Computed values

## HfAg2K2Te4 in #21
r2SCAN+rVV10 results
density: 5.50 g cm⁻³
atomisation energy per atom: 3.60 eV atom⁻¹

## Mn2P in #129
r2SCAN+rVV10 results
density: 6.20 g cm⁻³
energy relative to competing phases: 6 meV atom⁻¹
atomisation energy per atom: 4.07 eV atom⁻¹
Fermi-level density of states: 0.44 per eV per atom
observed: Mn2P (P-62m): density = 6.333 g/cm³ (X-ray)

## RbScI3 in P63/mmc
r2SCAN+rVV10 results
spin polarisation of the current along its most favourable direction: 0.0 %
largest altermagnetic splitting between spin-up and spin-down bands: 0.00 eV
average AM spin splitting: 0.000 eV
altermagnetic (AM) stabilisation energy ΔE = min(E_non-AM) − min(EAM): -1.3 meV per magnetic atom

## Ba2AgTaO6 in I4/mmm
r2SCAN meta-GGA results
average volume per atom: 14.3 Å³ per atom

## InMgPTe in #31
HSEsol results
average volume per atom: 28.6 Å³ per atom

## AgTaO2(TeO3) in C2/m
r2SCAN meta-GGA results
density: 6.92 g cm⁻³
energy relative to competing phases: 62 meV atom⁻¹
atomisation energy per atom: 5.16 eV atom⁻¹

## Mn2La4Si2H7 in #99
r2SCAN meta-GGA results
heat of formation: -0.70 eV atom⁻¹

## FeTe2 in Pa-3
r2SCAN meta-GGA results
largest atom-resolved magnetic moment: 3.18 μ_B
saturation magnetisation μ_0M_s: 0.00 T
magnitude of the spin polarization at the Fermi level: 0.0 %
lowest energy among non-FM spin configurations, referenced to FM: -66 meV per magnetic atom

## VNb2N5 in #63
r2SCAN meta-GGA results
calculated Eg: 0.46 eV

## KCuCoS2 in Cccm
DFT (PBE) results
heat of formation: -0.58 eV atom⁻¹

## FeNiRbF6 in #74
r2SCAN meta-GGA results
heat of formation: -2.63 eV atom⁻¹

## NbGdN2 in #194
DFT (PBE) results
shear modulus: 145.3 GPa
E: 359 GPa

## FeZr6Te2 in #189
r2SCAN meta-GGA results
density: 7.41 g cm⁻³
energy relative to competing phases: -4 meV atom⁻¹
atomisation energy per atom: 5.36 eV atom⁻¹

## Cr2Ba2CsF11 in #139
r2SCAN+U results
net magnetization: 0.00 μB/atom

## CuCdCl4·4H2O in #2
HSE06 hybrid DFT results
calculated Eg: 3.60 eV

## ScLiSiO4 in #82
r2SCAN meta-GGA results
density: 2.85 g cm⁻³
atomisation energy per atom: 6.12 eV atom⁻¹

## AlNaSiS4 in #82
r2SCAN meta-GGA results
density: 2.08 g cm⁻³
energy relative to competing phases: 20 meV atom⁻¹
atomisation energy per atom: 4.16 eV atom⁻¹

## Ga3NbZr2Sc2 in #87
DFT (PBE) results
calculated Eg: 0.00 eV

## Y2LiKSe4 in #63
r2SCAN+rVV10 results
density: 4.34 g cm⁻³
atomisation energy per atom: 4.74 eV atom⁻¹

## CrBaO3 in #194
r2SCAN+rVV10 results
average volume per atom: 13.5 Å³ per atom

## Cr3O8 in P-1
PBE+U results
heat of formation: -1.74 eV atom⁻¹

## SiBrF3 in #160
rev-vdW-DF2 results
density: 2.38 g cm⁻³
energy relative to competing phases: 37 meV atom⁻¹

## SrCaBrClF2 in P4mm
r2SCAN+rVV10 results
density: 4.05 g cm⁻³
energy relative to competing phases: 28 meV atom⁻¹
atomisation energy per atom: 4.94 eV atom⁻¹

## PdAlO2 in R-3m
r2SCAN meta-GGA results
shear modulus: 103 GPa
E: 265 GPa

## CsNiC2N2Cl in #139
r2SCAN meta-GGA results
average volume per atom: 19.9 Å³ per atom

## WMoSi4N8 in P-6m2
HSE06 hybrid DFT results
calculated Eg^dir: 2.45 eV

## TiCuAu in Imm2
r2SCAN meta-GGA results
largest atom-resolved magnetic moment: 0.57 μ_B
saturation magnetisation μ_0M_s: 0.00 T
magnitude of the spin polarization at the Fermi level: 0.0 %
lowest energy among non-FM spin configurations, referenced to FM: -15 meV per magnetic atom

## NbCl5 in #2
r2SCAN+rVV10 results
heat of formation: -1.58 eV atom⁻¹
observed: NbCl5 (C2/m): formation enthalpy = -787 kJ/mol (298 K)

## Mg2LiGe in #225
r2SCAN meta-GGA results
average volume per atom: 18.6 Å³ per atom

## Cd2TbLi7 in #123
r2SCAN meta-GGA results
average volume per atom: 21.2 Å³ per atom

## antiperovskite InSc3C in #221
r2SCAN+rVV10 results
calculated Eg: 0.00 eV

## GaCuMg in #62
r2SCAN meta-GGA results
shear modulus: 33 GPa
E: 87 GPa